Calculated properties

With GGA-PBEsol, we obtain for HfTiGe2Si2 [F222] an electronic density of states near the Fermi level (within about 0.4 eV) of 0.334 states/eV per atom. Calculations on vanadium replacing Nb in a sheet of WNbS4 (1 in 6) with GGA-PBE yield an electronic density of states near the Fermi level (within about 0.4 eV) of 0.435 states/eV per atom. Calculations on Hf4AgZnAlGa5 [P-1] with PW91 yield an electronic density of states near the Fermi level (within about 0.4 eV) of 0.508 states/eV per atom. With GGA-PBE, we obtain for the point defect Zr_Hf (4-fold site) in Hf3Ge2 [P4/mbm] (8.33% Zr) an electronic density of states near the Fermi level (within about 0.4 eV) of 0.631 states/eV per atom. With GGA-PBEsol, we obtain for the point defect S_Br in Ti2PBr [P-6m2] (25% S) (remark: doubtful: the average over energy may be far from the value at the Fermi level itself, and can even change the other way) an electronic density of states near the Fermi level (within about 0.4 eV) of 0.421 states/eV per atom. Calculations on Al2PBi [R-3m] (under -1.2% of biaxial strain in the (0001) plane) with LDA yield an electronic density of states near the Fermi level (within about 0.4 eV) of 0.384 states/eV per atom. Calculations on the point defect Sr_La in ZnLaSbS [P4/nmm] (1 in 8) with GGA-PBE yield an electronic density of states near the Fermi level (within about 0.4 eV) of 0.214 states/eV per atom. Calculations on the point defect Cu_Au in body-centered cubic gold (1 in 32) with GGA-PBEsol yield an electronic density of states near the Fermi level (within about 0.4 eV) of 0.278 states/eV per atom. With GGA-PBEsol, we obtain for Nb2HfCN2 [P-3m1] an electronic density of states near the Fermi level (within about 0.4 eV) of 0.360 states/eV per atom. Calculations on a neutral Sb vacancy in CuMnSb [I-4m2] (24-atom cell) with GGA-PBEsol yield an electronic density of states near the Fermi level (within about 0.4 eV) of 0.449 states/eV per atom, a spin polarization around the Fermi energy of -5.91 %, a total magnetic moment per cell of 0.327 μ_B and a maximum local spin moment of 3.881 μ_B. With GGA-PBE, we obtain for the point defect C_N in MAX-phase AlTi2N (1 in 8) an electronic density of states near the Fermi level (within about 0.4 eV) of 0.439 states/eV per atom. With GGA-PBEsol, we obtain for vanadium replacing Mo in MoReO6 [P4mm] (1 in 4) an electronic density of states near the Fermi level (within about 0.4 eV) of 0.170 states/eV per atom. With LDA, we obtain for the point defect Sc_Zr in C15 Mo2Zr (1 in 8) an electronic density of states near the Fermi level (within about 0.4 eV) of 0.694 states/eV per atom. Calculations on the point defect F_O in CsO2 (caesium superoxide) [I4/mmm] (under -2% of biaxial strain in the (001) plane, 1 in 16) with BLYP yield an electronic density of states near the Fermi level (within about 0.4 eV) of 1.295 states/eV per atom. With LDA, we obtain for the point defect Mn_V in V2Ti3Si3 [P6_3/mcm] (1 in 8) an electronic density of states near the Fermi level (within about 0.4 eV) of 0.702 states/eV per atom. With AM05, we obtain for Bi substituting for Mo (site 1 of 2) in VMo2NbO8 [Pmmm] (25% Bi) an electronic density of states near the Fermi level (within about 0.4 eV) of 0.593 states/eV per atom, a spin polarization around the Fermi energy of 24.69 % and a maximum local spin moment of 1.315 μ_B.